Q: What does transition-state theory on r2SCAN+rVV10 give for the reaction HfCl4 → HfCl3* + Cl* at a full inhibitor layer of isopropanol (bound by iPrOH → C3H7O* + ½ H2; 3.8 per nm²) on clean Ru(0001) (cell footprint 1.57 nm², gas pressure set to 10 Pa) (remark: not checked against measurements; from a constrained structure, not a true saddle; the inhibitors move aside, over an unknown barrier; the top may be a constrained point on the way into the layer; with estimated vibrations)?
A: The log10 of the net rate per site in s⁻¹, ignoring competing reactions (250 °C) is 1.0 and the log10 of the net rate per site in s⁻¹, ignoring competing reactions (350 °C) is 0.8.

Task: estimate the transition-state theory on rev-vdW-DF2//r2SCAN+rVV10 result for the reaction HfCl4 → HfCl3* + Cl* on clean (110) surface of RuO$_2$ (cell footprint 1.18 nm², gas pressure set to 10 Pa) (remark: this method missed its lab check on sticking probabilities; its electronic state is in doubt; r2SCAN+rVV10's magnetism here may be an artefact).
Answer: log10 of the net rate per site in s⁻¹, ignoring competing reactions (150 °C) 4.2, log10 of the net rate per site in s⁻¹, ignoring competing reactions (250 °C) 4.1, log10 of the net rate per site in s⁻¹, ignoring competing reactions (350 °C) 4.1 and log10 of the net rate per site in s⁻¹, ignoring competing reactions (450 °C) 4.0

Q: What does transition-state theory on optB88-vdW//r2SCAN+rVV10 give for the reaction WOCl4 → WOCl3* + Cl* at a full inhibitor layer of butanethiol (bound by BuSH → C4H9S* + ½ H2; 6.1 per nm²) on bare W(110) (1.48 nm² cell, gas at 10 Pa) (remark: not checked against measurements; from a constrained structure, not a true saddle; the adsorbed precursor is ionized, so this holds only at about one per cell; the inhibitors move aside, over an unknown barrier; the top may be a constrained point on the way into the layer; the top of the way in, as none of the reaction's own was located; with estimated vibrations)?
A: The log10 of the net rate per site in s⁻¹, ignoring competing reactions (250 °C) is -27.6, the log10 of the net rate per site in s⁻¹, ignoring competing reactions (400 °C) is -21.4 and the log10 of the net rate per site in s⁻¹, ignoring competing reactions (550 °C) is -17.6.

Q: What does transition-state theory on r2SCAN+rVV10 give for the reaction HfCp2Me2 → HfC11H13* + CH3* (HfCp2Me2 = bis(cyclopentadienyl)dimethylhafnium) at a full inhibitor layer of pyridine (bound by pyridine → C5H4N* + ½ H2; 4.7 per nm²), less one molecule per cell, on bare Cu(111) (1.48 nm² cell, gas at 10 Pa) (remark: not checked against measurements; a surface atom is drawn up, over an unknown barrier; from a constrained structure, not a true saddle; the final products' energy is unknown; with estimated vibrations)?
A: The log10 of the net rate per site in s⁻¹, ignoring competing reactions (150 °C) is -39.1, the log10 of the net rate per site in s⁻¹, ignoring competing reactions (250 °C) is -32.0 and the log10 of the net rate per site in s⁻¹, ignoring competing reactions (350 °C) is -27.2.

Task: estimate the transition-state theory on ωB97M-V//r2SCAN+rVV10 result for the reaction Hf(NEtMe)4 → HfC12H32N4(H)* (in which the surface's O-H bond parts, with what it took from the surface in brackets; Hf(NEtMe)4 = tetrakis(ethylmethylamido)hafnium) at a full inhibitor layer of aniline (bound by aniline + OH* → C6H6N* + H2O; 4.2 per nm²), less one molecule per cell, on amorphous HfO2 with 6.7 OH per nm² (1.19 nm² cell, gas at 10 Pa) (remark: not checked against measurements; crowded by its periodic images; one patch of a glass that a learned potential made; the product can fall back, so it assumes a further step that takes 1 s; with estimated vibrations).
Answer: log10 of the net rate per site in s⁻¹, ignoring competing reactions (150 °C) -3.1, log10 of the net rate per site in s⁻¹, ignoring competing reactions (250 °C) -6.0 and log10 of the net rate per site in s⁻¹, ignoring competing reactions (350 °C) -8.0

Task: estimate the transition-state theory on ωB97M-V//r2SCAN+rVV10 result for the reaction [C6H5O]* + Ru(EtCp)2 → EtCp* + [C6H5O]Ru(EtCp) (Ru(EtCp)2 = bis(ethylcyclopentadienyl)ruthenium) at a full inhibitor layer of phenol (bound by phenol + OH* → C6H5O* + H2O; 4.1 per nm²) on amorphous SiO$_2$ surface with an OH density of 4.1 nm⁻² (cell footprint 1.45 nm², gas pressure set to 10 Pa) (remark: not checked against measurements; from a constrained structure, not a true saddle; one patch of a glass that a learned potential made; the final products' energy is unknown; the slab has a lower form; with estimated vibrations).
Answer: log10 of the net rate per site in s⁻¹, ignoring competing reactions (150 °C) -60.0, log10 of the net rate per site in s⁻¹, ignoring competing reactions (250 °C) -49.2 and log10 of the net rate per site in s⁻¹, ignoring competing reactions (350 °C) -41.8

Q: What does transition-state theory on ωB97M-V//r2SCAN+rVV10 give for the reaction [C8H17O3P]H* + MoO2Cl2 → [C8H17O3P]MoO2Cl* + HCl at a full inhibitor layer of octylphosphonic acid (bound by OctPO3H2 → OctPO3H2*; 4.5 per nm²), less one molecule per cell, on amorphous Al$_2$O$_3$ surface with an OH density of 7.2 nm⁻² (cell footprint 1.11 nm², gas pressure set to 10 Pa) (remark: not checked against measurements; a chelated product may be lower; from a constrained structure, not a true saddle; one patch of a glass that a learned potential made; the products lie above the transition state; the reference layer relaxed to a lower form; the slab has a lower form; with estimated vibrations)?
A: The log10 of the net rate per site in s⁻¹, ignoring competing reactions (250 °C) is 2.8, the log10 of the net rate per site in s⁻¹, ignoring competing reactions (400 °C) is 2.5 and the log10 of the net rate per site in s⁻¹, ignoring competing reactions (550 °C) is 2.2.

Q: What does transition-state theory on optB88-vdW//r2SCAN+rVV10 give for the reaction [CHO2]* + Mo(CO)6 → [CHO2]Mo(CO)5* + CO at a full inhibitor layer of HCOOH (bound by HCOOH → CHO2* + ½ H2; 5.6 per nm²) on clean (100) surface of TiN (cell footprint 1.78 nm², gas pressure set to 10 Pa) (remark: not checked against measurements; from a constrained structure, not a true saddle; its electronic state is in doubt; with estimated vibrations)?
A: The log10 of the net rate per site in s⁻¹, ignoring competing reactions (150 °C) is -18.4, the log10 of the net rate per site in s⁻¹, ignoring competing reactions (250 °C) is -15.3 and the log10 of the net rate per site in s⁻¹, ignoring competing reactions (350 °C) is -13.1.

Q: What does transition-state theory on r2SCAN+rVV10 give for the reaction Mo(CO)6 → MoC6O6(NH2)* (in which the surface's Si-N bond parts, with what it took from the surface in brackets) on Si(100)-(2×1):NH$_2$,H (one pair per dimer, NH$_2$ confined to one side of the dimer row) (cell footprint 1.18 nm², gas pressure set to 10 Pa) (remark: this method missed its lab check on sticking probabilities; the product can fall back, so it assumes a further step that takes 1 s; with estimated vibrations)?
A: The log10 of the net rate per site in s⁻¹, ignoring competing reactions (150 °C) is -13.2, the log10 of the net rate per site in s⁻¹, ignoring competing reactions (250 °C) is -13.7, the log10 of the net rate per site in s⁻¹, ignoring competing reactions (350 °C) is -14.0 and the log10 of the net rate per site in s⁻¹, ignoring competing reactions (450 °C) is -14.2.

Task: estimate the transition-state theory on r2SCAN+rVV10 result for the reaction MoCl5 → MoCl4* + Cl* at a full inhibitor layer of butanethiol (bound by BuSH → C4H9S* + ½ H2; 5.0 per nm²), less one molecule per cell, on (110)-oriented Mo with a (2×1) superstructure of O in threefold hollows (one O per two surface Mo atoms) (cell footprint 1.82 nm², gas pressure set to 10 Pa) (remark: not checked against measurements; a product has no bond to the surface, and might desorb; an unconfirmed saddle; each molecule is taken to wait as the bound ion; the adsorbed precursor is ionized, so this holds only at about one per cell; the product can fall back, so it assumes a further step that takes 1 s; the reference layer relaxed to a lower form; with estimated vibrations).
Answer: log10 of the net rate per site in s⁻¹, ignoring competing reactions (250 °C) -0.1, log10 of the net rate per site in s⁻¹, ignoring competing reactions (400 °C) -1.6 and log10 of the net rate per site in s⁻¹, ignoring competing reactions (550 °C) -3.8